Computed values

Crystal & Space group & System & Theory & Remark & Result \\
\hline
F-covered amorphous HfO2 (6.7 F atoms/nm²) & - & reaction Hf* + 4 F* + 2 PMe3(g) → Hf vacancy + HfF4(PMe3)2(g) at a top Hf atom (originally bonded to 5 F and 1 O), 1.19 nm² cell & RPBE//r2SCAN+rVV10 & not checked against measurements; one patch of a glass that a learned potential made; the surface is metastable, as it has a lower form & overall reaction energy per removed atom 0.76 eV \\
α-quartz SiO2(0001) with 9.7 geminal silanols per nm² & - & surface O atom (bonded to H, and to C of the adsorbate; accepting an H bond from O, donating an H bond to O; 0.7 Å above the adsorbate-free surface's top heavy atom) beside reacted CF2 (turned into CHF2O (with OH from the slab, on Si)), coverage 0.70 per nm² & r2SCAN ΔSCF on r2SCAN+rVV10 geometries & its lab check passed, but had no case like this; other products may be lower & O 1s binding energy (referenced to the vacuum level of the adsorbate-free surface, calibrated to one measured line) 539.08 eV; O 1s core-level shift with respect to the substrate line 1.08 eV; initial-state component of the O 1s binding energy shift with respect to the substrate line 0.60 eV; O 1s final-state shift vs. the substrate line 0.48 eV \\
amorphous Ga2O3 & - & Ga atom (bonded to 4 O; to 5 O without the defect; 2.07 Å from the defect) at an O vacancy (charge +2; the missing O was bonded to 3 Ga; nearest metals Ga at 2.1 Å, Ga at 2.4 Å, Ga at 3.0 Å, Ga at 3.2 Å and Ga at 3.5 Å) & DFT (r2SCAN) & not checked against measurements; a learned potential made the glass; the structure isn't a minimum in HSE06; includes a lasting rearrangement of the glass; without the cell's charged background, about 0.2 eV higher per unit of positive charge; with the core hole its sign may differ & Ga 1s BE shift (initial state only) vs. mean Ga BE of the defect-free film 0.27 eV; ΔEB(Ga 1s, initial state) with respect to the same site in the defect-free cell -0.07 eV \\
tetragonal intermetallic Al3Ti & I4/mmm, no. 139 & anti-site disordering, D022 structure, long-range order parameter 0.00, where 1 is ordered and 0 random, atoms at rest, averaged over directions & PBEsol + Kubo-Greenwood & not checked against measurements; a cell changed shape, which a film might not allow & residual (zero-temperature) resistivity 113 uOhm cm \\
gaseous IBr⁻ & - & doublet, anion of: iodine monobromide & ωB97X-D3(BJ) & - & ZPE correction 0.009 eV; vibrational frequency (harmonic) 145 cm^-1 \\
rutile TiO2 with 2 In for Ti and 2 Cl for O in 8 formula units & - & lowest arrangement found, stress-free, space group Imma, the ideal rutile cell's axes a ≤ b & DFT (PBEsol) & the same calculation in r2SCAN+rVV10 missed its lab check; undoped rutile TiO2 comes out much too soft & soft phonon frequency for polarization along a 55 cm^-1; frequency of the soft mode polarized along b 55 cm^-1; frequency of the soft mode polarized along c 201 cm^-1; soft-mode share of the a-axis lattice permittivity 0.78; soft-mode fraction of the ionic dielectric tensor component ε_ion,bb 0.78; relative weight of the soft mode in the phonon part of the permittivity (E ∥ c) 0.19 \\
amorphous InGaZnO4 cooled from the melt at 270 K/ps & - & O atom (neighbours Ga at 1.89 Å (which has 4 O), Ga at 1.92 Å (4 O), In at 2.37 Å (6 O), In at 2.38 Å (4 O); 2.63 Å from the defect) at an O vacancy (charge +1; the missing O was bonded to 2 In and 1 Ga; nearest metals In at 2.0 Å, In at 2.1 Å, Ga at 2.3 Å, Ga at 3.5 Å and In at 3.8 Å) & HSE06 on r2SCAN geometries & not checked against measurements; a learned potential made the glass; this form is never the stable one in HSE06 & isotropic ¹⁷O hyperfine constant a_iso -71.0 MHz; ¹⁷O hyperfine coupling Axx (smallest-magnitude principal value) -60.6 MHz; principal value of A(¹⁷O) with the second-largest magnitude -60.7 MHz; ¹⁷O hyperfine principal value (largest in magnitude) -91.6 MHz \\
the gas-phase dissociation GeF(dmamp)⁻ (rearranged) → GeF⁻ + dmamp & - & dmamp: 1-dimethylamino-2-methyl-2-propoxo & ωB97M-V//ωB97X-D3(BJ) & not checked against measurements; the ion is at best metastable; a dipole-bound anion wouldn't show in this basis & E_diss at 0 K 3.65 eV \\
cleavage of iodine from surface-bound SiFI2, with SiFI and I both staying adsorbed, on tetragonal WSi2(112) terminated by silicon & - & - & optB88-vdW//rev-vdW-DF2 & the same calculation in rev-vdW-DF2 missed its lab check; the surface itself rearranges & activation energy (Ea) relative to the adsorbed reactant state 0.01 eV \\
hydroxylated monoclinic ZrO2(-111) with 2.3 terminal OH, 2.3 bridging OH and 2.3 H2O per nm², with AlCl3 adsorbed & - & coverage 0.75 per nm², intact & r2SCAN+rVV10 & not checked against measurements; distant slab atoms move, so it may depend on the cell's size; counts from the monomer, though the vapour can be largely dimers; a bond of the surface opens & E_ads (negative for stable adsorption) -3.46 eV \\
the reaction CH3C(CH3)OH* → CH3C(CH2)OH* + H* on Co(0001) & - & - & r2SCAN+rVV10//rev-vdW-DF2 & not checked against measurements & reaction energy E_rxn, non-interacting separate adsorbates -0.70 eV \\
wurtzite ZnO & P63mc & vacancy of O next to a vacancy of Zn, charge +2, spin 1, about Cs symmetry, nucleus: Zn with 4 O at 1.93 to 2.00 Å, 2.0 Å from the atom with the most spin, mean of 2 alike & PBEsol on HSE06 geometries & the isotropic part lacks core polarization & ⁶⁷Zn isotropic hyperfine interaction A_iso -7.66 MHz; ⁶⁷Zn dipolar hyperfine coupling T (A∥ = a_iso + 2T) -0.99 MHz \\
dissociative electron capture by gaseous ZnH(SiH3) to give Zn(SiH3)⁻ and atomic hydrogen & - & - & r2SCAN-D4//ωB97X-D3(BJ) & not checked against measurements & thermochemical threshold at 0 K 1.95 eV \\
the reaction CH2OH* → HCHO* + H* on Pt(111) & - & - & harmonic transition-state theory on optB88-vdW//rev-vdW-DF2 & the same calculation in rev-vdW-DF2 missed its lab check on barriers & log10(k1/s⁻¹), forward step, T = 200 °C 5.0; log10(k1/s⁻¹), forward step, T = 300 °C 6.2; log10(k1/s⁻¹), forward step, T = 400 °C 7.0; log10 of the backward rate constant in site⁻¹ s⁻¹ at 300 °C and unit coverages 10.0 \\
amorphous 1:1:2 indium-gallium-zinc oxide & - & O atom (bonded to 1 In and 3 Zn; 2.74 Å from the defect) at interstitial H (charge +1; as a hydroxyl; nearest metals Zn at 2.5 Å, Zn at 2.6 Å, Zn at 2.6 Å, Zn at 2.9 Å and Zn at 3.0 Å) & DFT (r2SCAN) & such values missed their lab check; a learned potential made the glass; includes a lasting rearrangement of the glass & C_Q(¹⁷O) 1.90 MHz; EFG asymmetry parameter η 0.80 \\
SiF4 on Ta-ended bare θ-TaN(0001) & - & coverage 1.12 per nm², intact & vdW-DF2 & the surface is metastable, as it has a lower form; at best metastable, as a reacted form is lower in r2SCAN+rVV10 & shortest adsorbate–surface F–Ta distance 2.25 Å \\
Al2Ti & Cmmm & r2SCAN structure, axes a < c < b & LAK & - & average carrier speed at the Fermi level 5.14 ×10⁵ m/s \\
gas-phase protolysis Pt(MeCp)(CH3)3 + HCl → Pt(MeCp)(CH3)2Cl + CH4 & - & - & ωB97M-V//ωB97X-D3(BJ) & this method missed its lab check on activation energies & singlet TS enthalpy at 298 K with respect to the isolated reactants (step 2 of 2) 104.5 kJ/mol \\
amorphous Al2O3 with 7.2 OH per nm² & - & bis(ethylbenzene)molybdenum adsorbed on a full inhibitor layer of butylphosphonic acid (bound by BuPO3H2 + OH* → PC4H10O3* + H2O; 5.4 per nm²), 1.11 nm² cell, gas at 10 Pa & transition-state theory on HSE06-D3(BJ)//r2SCAN+rVV10 & not checked against measurements; crowded by its periodic images; one patch of a glass that a learned potential made; the reference layer relaxed to a lower form; the slab has a lower form; with estimated vibrations & log10(equilibrium coverage) of the molecularly adsorbed species at 250 °C, as a fraction of sites and with reactions neglected -7.7 \\
clean RuAl(110) & - & surface Ru atom (bonded to 6 Al and 4 Ru, and to F of the adsorbate; level with the adsorbate-free surface's top heavy atom) beside reacted HF (split into F (on Al and Ru) and H (on Ru)), coverage 1.00 per nm² & r2SCAN on r2SCAN+rVV10 geometries & other products may be lower & Bader effective charge of ruthenium in the ground state -1.48 e; QTAIM charge of Ru in the presence of the core hole, including the hole's charge -1.35 e \\
CH3CH2CHC on Ni/Si-terminated NiSi(111) & - & - & r2SCAN+rVV10//rev-vdW-DF2 & the same calculation in rev-vdW-DF2 missed its lab check & formation energy with CH4(g) and H2(g) as reference states 3.17 eV \\
wurtzite AlN with Mg on 6.25% of the cation sites and Mo on 2.08% of the cation sites & - & stress-free, one quasi-random Al44Mg3MoN48 cell, single domain & DFT (r2SCAN) & the same calculation in r2SCAN+rVV10 missed its lab check & piezoelectric strain constant d33 6.3 pm/V; piezoelectric strain constant d31 -2.4 pm/V; piezoelectric strain constant d15 -2.4 pm/V; effective piezoelectric coefficient d33,f of a clamped film along c 4.76 pm/V \\
Mo(PF3)5 on Si-terminated tetragonal MoSi2(112) & - & - & rev-vdW-DF2 & this method missed its lab check & energy of formation from Mo(s), HF(g), PH3(g) and H2(g) -10.40 eV \\
Mg and Ti co-doped wurtzite Al0.67Sc0.33N (4.17% and 4.17% of cation sites, respectively) & - & stress-free, one quasi-random Al28Sc16Ti2Mg2N48 cell & DFT (LDA) & the same calculation in r2SCAN+rVV10 missed its lab check & electromechanical coupling coefficient k_t² 32.2 % \\
bare bixbyite In2O3(111) & - & reaction In* + MoF6(g) → [1 Mo in In's place, with 3 F adsorbed]* + InF3(g) at a top In atom (originally bonded to 5 O), 1.78 nm² cell & HSE06-D3(BJ)//r2SCAN+rVV10 & not checked against measurements & ΔE_conv -1.21 eV \\
SrAlSi & P-6m2 & - & RPBE + Boltzmann transport with electron-phonon scattering & the same calculation in r2SCAN missed its lab check on Hall coefficients for a constant mean free path; the functionals disagree on the Hall coefficient's sign & ordinary RH at 295 K (H ∥ a, low-field limit, negative if electron-like) 1.60 ×10⁻¹⁰ m³/C; low-field ordinary RH (295 K, H ∥ c) -2.28 ×10⁻¹⁰ m³/C; orientationally averaged weak-field ordinary Hall coefficient at 295 K 0.308 ×10⁻¹⁰ m³/C; Hall mobility μH limited by electron-phonon scattering (T = 295 K, from orientationally averaged quantities) 0.52 cm²/Vs \\
CH3CCH* → CH3C* + CH* on Si-terminated C54-TiSi2(111) & - & - & harmonic transition-state theory on rev-vdW-DF2 & this method missed its lab check on barriers & log10(k1/s⁻¹), forward step, T = 200 °C 0.3; log10(k1/s⁻¹), forward step, T = 300 °C 2.5; log10(k1/s⁻¹), forward step, T = 400 °C 4.1; log10 of the backward rate constant in site⁻¹ s⁻¹ at 300 °C and unit coverages 5.8; common logarithm of the reaction probability per molecule striking the surface from the gas at 300 °C 0.0 \\
amorphous In-Ga-Zn oxide (In:Ga:Zn = 5:1:3) & - & O atom (bonded to 2 In and 1 Zn; 3.50 Å from the defect) at interstitial H (charge -1; as a hydroxyl; nearest metals Zn at 2.7 Å, In at 2.8 Å, In at 2.8 Å, In at 2.8 Å and Zn at 2.9 Å) & DFT (r2SCAN) & such values missed their lab check; a learned potential made the glass; it may ionize in a larger cell; metals trap two of the electrons, and in HSE06 such forms are almost never as stable as charge +1; includes a lasting rearrangement of the glass & C_Q(¹⁷O) 5.16 MHz; EFG asymmetry parameter η 0.35 \\
CH3CHNHCH3(ads) → CH3CNHCH3(ads) + H(ads) on the Ir(111) surface & - & - & RPBE//rev-vdW-DF2 & - & activation energy (Ea) relative to the adsorbed reactant state 0.58 eV \\
orthorhombic hafnium vanadium phosphide HfVP & Pnma, no. 62 & r2SCAN structure, axes b < a < c & DFT (r2SCAN) & - & ρλ along the a axis at constant λ 19.9 ×10⁻¹⁶ Ω m²; resistivity–mean free path product for transport along b, constant-λ approximation 26.2 ×10⁻¹⁶ Ω m²; c-axis ρ₀λ figure of merit in the constant-mean-free-path approximation 20.8 ×10⁻¹⁶ Ω m²; ρ·λ (constant-MFP model, with ρ taken as 3/Tr σ) 22.0 ×10⁻¹⁶ Ω m² \\
the gas-phase ion-pair formation e⁻ + MoOF3 → MoF3⁺ + O⁻ + e⁻ & - & - & r2SCAN-D4//ωB97X-D3(BJ) & not checked against measurements & thermochemical threshold at 0 K 14.08 eV \\
Si(100)-(2×1), with one H on each dimer atom & - & C atom (in C3H7O; bonded to 3 H and C; one of 2 alike) of reacted acetone (turned into C3H7O (with H from the slab, on Si)), coverage 0.85 per nm² & r2SCAN+rVV10 & other products may be lower & bonded C–H distance 1.09 Å; d_C-C 1.51 Å; height along the surface normal, measured from the adsorbate-free slab's topmost heavy atom 3.2 Å \\